Computed values

compound & symmetry & theory & result & measured \\
\hline
KHgF2 & Pm & r²SCAN shifted to the HSE06 gap & refractive index at 589 nm (at 28° from c) 1.57; refractive index at 589 nm (along b) 1.63; refractive index at 589 nm (at 40° from a) 1.84 & - \\
monoclinic ThMgNa2S4 & P2/m, #10 & r²SCAN shifted to the HSE06 gap & refractive index at 589 nm (at 29° from c) 2.22; refractive index at 589 nm (along b) 2.34; refractive index at 589 nm (at 10° from a) 2.36 & - \\
TlHgScBr6 & P312 & r²SCAN+rVV10 shifted to the HSE06 gap & refractive index at 589 nm (across c) 2.21; refractive index at 589 nm (along c) 2.15 & - \\
triclinic MnLi2RbCl6 & P1, #1 & r²SCAN+U+rVV10 shifted to the HSE06 gap & refractive index at 589 nm (at 54° from b) 2.17; refractive index at 589 nm (at 28° from a) 2.38; refractive index at 589 nm (at 45° from b) 2.41 & - \\
tetragonal Pa2BaNa2O7 & I4/mmm, #139 & r²SCAN shifted to the HSE06 gap + SOC & refractive index at 589 nm (across c) 1.89; refractive index at 589 nm (along c) 1.93 & - \\
monoclinic Cr5FrSe8 & C2/m, #12 & r²SCAN shifted to the HSE06 gap & refractive index at 589 nm (at 8° from c) 2.93; refractive index at 589 nm (along b) 3.30; refractive index at 589 nm (nearly perpendicular to the bc plane) 3.51 & - \\
monoclinic SrHF3 & P21/c, #14 & r²SCAN shifted to the HSE06 gap & refractive index at 589 nm (at 7° from a) 1.39; refractive index at 589 nm (along b) 1.41; refractive index at 589 nm (nearly perpendicular to the ab plane) 1.45 & SrHF3 (phase not stated): refractive index = 1.418 (at 589 nm, least principal value) \\
monoclinic W5Zn4CuBa10O30 & C2/m, #12 & r²SCAN shifted to the HSE06 gap & refractive index at 589 nm (at 54° from c) 2.05; refractive index at 589 nm (at 26° from a) 2.08; refractive index at 589 nm (along b) 2.08 & - \\
CsAgPuCl5 & C2/c & r²SCAN+rVV10 shifted to the HSE06 gap & refractive index at 589 nm (at 18° from a) 1.69; refractive index at 589 nm (at 35° from c) 1.72; refractive index at 589 nm (along b) 1.72 & - \\
TmCrO3 & Pnma & r²SCAN+U shifted to the HSE06 gap & refractive index at 589 nm (along a) 2.15; refractive index at 589 nm (along b) 2.10; refractive index at 589 nm (along c) 2.13 & - \\
monoclinic RuSe2Br6 & C2/m, #12 & r²SCAN+rVV10 shifted to the HSE06 gap & refractive index at 589 nm (at 6° from c) 2.44; refractive index at 589 nm (along b) 2.85; refractive index at 589 nm (nearly perpendicular to the bc plane) 3.13 & - \\
hexagonal AgTl3I5 & P-62c, #190 & r²SCAN+rVV10 shifted to the HSE06 gap & refractive index at 589 nm (across c) 2.65; refractive index at 589 nm (along c) 2.42 & - \\
tetragonal Lu2Ba3O5S & P4/mmm, #123 & r²SCAN shifted to the HSE06 gap & refractive index at 589 nm (across c) 2.09; refractive index at 589 nm (along c) 2.13 & - \\
CaYb(CN2)Br2 & Cm & r²SCAN shifted to the HSE06 gap & refractive index at 589 nm (at 23° from c) 1.90; refractive index at 589 nm (along b) 1.91; refractive index at 589 nm (at 15° from a) 2.16 & - \\
La5Si3O13 & P63/m & r²SCAN shifted to the HSE06 gap & refractive index at 589 nm (across c) 1.68; refractive index at 589 nm (along c) 1.69 & - \\
C5H8N2O & P-1 & r²SCAN+rVV10 shifted to the HSE06 gap & refractive index at 589 nm (at 40° from b) 1.52; refractive index at 589 nm (at 42° from a) 1.59; refractive index at 589 nm (at 27° from c) 1.79 & - \\
Pr2Te4O11 & C2/c & r²SCAN shifted to the HSE06 gap & refractive index at 589 nm (at 46° from c) 1.98; refractive index at 589 nm (along b) 2.12; refractive index at 589 nm (at 31° from a) 2.22 & - \\
monoclinic Bi2Te4O11 & P21/c, #14 & r²SCAN shifted to the HSE06 gap & refractive index at 589 nm (at 15° from c) 2.24; refractive index at 589 nm (along b) 2.32; refractive index at 589 nm (at 30° from a) 2.33 & Bi2Te4O11 (chekhovichite, P21): refractive index = 2.45 (at 589 nm, least principal value) \\
Ce3AgS6 & Cmc21 & r²SCAN shifted to the HSE06 gap & refractive index at 589 nm (along a) 2.96; refractive index at 589 nm (along b) 2.70; refractive index at 589 nm (along c) 3.02 & - \\
orthorhombic BiSr2NaS4 & Imma, #74 & r²SCAN shifted to the HSE06 gap + SOC & refractive index at 589 nm (along a) 2.94; refractive index at 589 nm (along b) 2.79; refractive index at 589 nm (along c) 3.12 & - \\
orthorhombic AcErO3 & Pnma, #62 & r²SCAN shifted to the HSE06 gap & refractive index at 589 nm (along a) 2.02; refractive index at 589 nm (along b) 2.00; refractive index at 589 nm (along c) 2.03 & - \\
trigonal CrHgNaCl6 & P-31c, #163 & r²SCAN+U+rVV10 shifted to the HSE06 gap & refractive index at 589 nm (across c) 1.98; refractive index at 589 nm (along c) 1.91 & - \\
BaBiSe3 & P212121 & r²SCAN shifted to the HSE06 gap + SOC & refractive index at 589 nm (along a) 3.52; refractive index at 589 nm (along b) 3.34; refractive index at 589 nm (along c) 3.35 & - \\
monoclinic ScNa4SbO6 & C2, #5 & r²SCAN shifted to the HSE06 gap & refractive index at 589 nm (perpendicular to the ab plane) 1.75; refractive index at 589 nm (along b) 1.81; refractive index at 589 nm (along a) 1.82 & - \\